Calculations on Sc$_{2}$SiTe$_{5}$ in No. 12 with r2SCAN+rVV10 yield a ρ of 5.15 g cm⁻³, an E$_{compound}$ − E$_{competing}$ phases of 24 meV/atom and a crystal binding energy relative to isolated atoms of 4.15 eV/atom.
Calculations on RuWO4 in Pnc2 with r²SCAN yield a ρ of 9.17 g cm⁻³, a crystal binding energy relative to isolated atoms of 6.04 eV/atom and a total DOS at the Fermi energy of 0.174 per eV per atom.
With r2SCAN+rVV10, we obtain for LiTi$_{3}$Te$_{6}$ in No. 164 a ρ of 5.89 g cm⁻³, an E$_{compound}$ − E$_{competing}$ phases of 11 meV/atom, a crystal binding energy relative to isolated atoms of 4.02 eV/atom and a total DOS at the Fermi energy of 0.51 per eV per atom.
Calculations on PdScAlTe$_{5}$ in No. 10 with r2SCAN+rVV10 yield a ρ of 5.62 g cm⁻³, an E$_{compound}$ − E$_{competing}$ phases of 133 meV/atom, a crystal binding energy relative to isolated atoms of 3.73 eV/atom and a total DOS at the Fermi energy of 0.32 per eV per atom.